Computed values

Compound & Space group & System & Functional & Remark & Result \\
\hline
amorphous indium zinc oxide with an atomic In:Zn ratio of 2:1 & - & O atom (bonded to 2 In and 2 Zn; to 3 In and 2 Zn without the defect; 3.36 Å from the defect) at an O vacancy (charge +2; the missing O was bonded to 3 In; nearest metals In at 2.1 Å, In at 2.6 Å, In at 3.4 Å, In at 3.5 Å and In at 3.5 Å) & r2SCAN & such values missed their lab check; a learned potential made the glass & C_Q(¹⁷O) -2.54 MHz; quadrupole asymmetry parameter η 0.32 \\
aniline adsorbed on fluorinated bixbyite In2O3(111), with 3.4 bridging F per nm² & - & coverage 0.56 per nm², intact & HSE06-D3//r2SCAN+rVV10 & not checked against measurements & adsorption energy E$_{ads}$ (negative = exothermic) -2.08 eV \\
Mo & Im-3m & freestanding 2.28-nm-thick (111)-oriented thin film, 25-layer slab at 300 K, current in the [10-1] direction, from site projections within atomic spheres & r2SCAN & - & relative contribution of atomic layer 13 from the top to the ballistic conductance 4.0 % \\
gas-phase dissociative ionization e⁻ + Si(OH)2(OMe) → Si(OH)2 + OCH3⁺ (rearranged) + 2 e⁻ & - & - & CCSD(T)//ωB97X-D3(BJ) & not checked against measurements & 0 K thermochemical limit for the reaction 10.01 eV \\
hydroxylated α-cristobalite SiO$_{2}$(101) (single silanols, 4.9 OH/nm²) & - & Hf atom (in C2H5Cl2HfO2; bonded to 2 O and 2 Cl, and to 2 O of the surface) of the adsorbed product of the step O-HfCl3* + glycol → O-HfCl2(OCH2CH2OH)* + HCl (earlier: HfCl4 binds at O-H and loses Cl as HCl), surface coverage 0.61 nm⁻² & HSE06 ΔSCF on r2SCAN+rVV10 geometries & its lab check passed, but had no case like this; its calibration, in a metal, may not carry over; the product may have lower forms; less sure for a transition metal in a compound & Hf 4f7/2 XPS binding energy referred to the vacuum level of the surface before adsorption and calibrated to a single measured peak 22.97 eV \\
InGaZnO$_{4}$ (amorphous, quench rate = 270 K/ps) & - & O atom (bonded to 2 In and 1 Zn; 3.64 Å from the defect) at interstitial H (charge -1; as a hydroxyl; nearest metals Ga at 2.5 Å, Zn at 2.6 Å, Ga at 2.6 Å, In at 2.8 Å and Ga at 3.0 Å) & r2SCAN & such values missed their lab check; a learned potential made the glass; metals trap two of the electrons, and in HSE06 such forms are almost never as stable as charge +1; includes a lasting rearrangement of the glass; the sign means little, as η is near 1 & C_Q(¹⁷O) -5.26 MHz; quadrupole asymmetry parameter η 0.96 \\
the aqueous cleavage of the Si-O bond of SiF2-O in the ring SiF2O(SiH2O)3 (a cluster model of SiO2) by acid hydrolysis with H3O⁺ & - & 3 further explicit waters, etchant at 1 mol/L, associative path & ωB97M-V/C-PCM//B3LYP-D4 & this method missed its lab check; probably too high, as the hydronium must stay beside the bond & Gibbs free energy of the third intermediate (adduct) relative to the separated reactants at 25 °C 88.9 kJ/mol; ΔG of the product complex vs. separated reactants (25 °C) 68.9 kJ/mol \\
gaseous SF2 & - & name: sulfur difluoride & B2GP-PLYP-D3(BJ)//ωB97X-D3(BJ) & not checked against measurements & vertical ionization potential 10.20 eV; anion vertical electron detachment energy (VEDE) 3.13 eV \\
gas-phase reaction GaH2(NEt2) → GaH2(NHEt) + C2H4 & - & - & transition-state theory on CCSD(T)//ωB97M-V & not checked against measurements & log10 of the high-pressure-limit rate constant in s⁻¹ at 200 °C -19.6; log10 of the high-pressure-limit rate constant in s⁻¹ at 300 °C -13.8; log10 of the high-pressure-limit rate constant in s⁻¹ at 400 °C -9.6 \\
three-step RhCp(CO)2/O$_{3}$/H$_{2}$ thermal ALD process for Rh on Rh(111) & - & doses: 10 Pa for 2 s then 100 Pa for 10 s then 100 Pa for 10 s, with 5 s purges & a mean-field microkinetic model on optB88-vdW//rev-vdW-DF2 (worse than guessing on published processes) & this model missed its lab check; the model has no sink for the precursor's carbon, so any that stays limits growth & T$_{min}$ of the ALD window (scan range 50–400 °C) 100 °C \\
CH$_{3}$F on the γ-TiAl(110) surface terminated by Al & - & - & RPBE//rev-vdW-DF2 & the same calculation in rev-vdW-DF2 missed its lab check & E$_{ads}$ (negative if bound) 0.04 eV; formation energy relative to CH$_{4}$(g), HF(g) and H$_{2}$(g) 1.25 eV \\
interstitial Ga in amorphous SiO$_{2}$ & - & total cell charge +1, mean over cells of the lowest-energy site & r2SCAN & a learned potential made the glass & net Bader charge of Ga 0.87 e; total magnetization 0 μ_B \\
bare Ru(0001) & - & reaction Ru(acac)2(CO)2 → Ru(acac)2(CO)* + CO* (Ru(acac)2(CO)2 = bis(acetylacetonato)dicarbonylruthenium) at a full inhibitor layer of aniline (bound by aniline → C6H6N* + ½ H2; 1.9 per nm²), 1.57 nm² cell & r2SCAN+rVV10 & not checked against measurements & TS energy relative to separated reactants -2.42 eV; transition-state energy relative to the adsorbed state 0.20 eV; TS energy on the inhibited surface relative to that on the uninhibited surface, each at its best site 1.40 eV; final-state energy with products adsorbed, relative to reactants at infinite separation -2.65 eV \\
the gas-phase dissociative electron attachment e⁻ + FeCp(SiH3)(CO) → Fe(SiH3)(CO)⁻ + Cp & - & - & ωB97M-V//ωB97X-D3(BJ) & not checked against measurements; the double hybrid and the other functionals disagree; spin-contaminated & 0 K thermochemical limit for the reaction 1.96 eV \\
amorphous In-Ga-Zn oxide (In:Ga:Zn = 2:3:1) & - & O atom (bonded to 2 In and 1 Ga; to 3 In and 1 Ga without the defect; 2.12 Å from the defect) at an O vacancy holding two H (charge +2; as one H on metal and a hydroxyl; the missing O was bonded to 1 In and 2 Ga; nearest metals Ga at 2.0 Å, In at 2.0 Å, Ga at 2.5 Å, Zn at 3.5 Å and Ga at 3.5 Å) & HSE06 on r2SCAN geometries & such values missed their lab check; a learned potential made the glass; the sign means little, as η is near 1 & C_Q(¹⁷O) 4.94 MHz \\
hydroxylated w-ZnO(0001) with a bridging OH coverage of 5.6 nm⁻² & - & surface Zn atom (bonded to 3 O, and to S of the adsorbate; 1.1 Å below the adsorbate-free surface's top heavy atom) beside reacted H2S (split into SH (on Zn) and H (on O)), surface coverage 0.92 nm⁻² & HSE06 ΔSCF on r2SCAN+rVV10 geometries & its lab check passed, but had no case like this; the slab has an unscreened polarization field; the slab's own field lowers the top's lines by roughly 0.2 eV against the substrate's; other products may be lower & E$_{B}$(Zn 2p3/2) − E$_{B}$(substrate Zn 2p3/2) 0.45 eV \\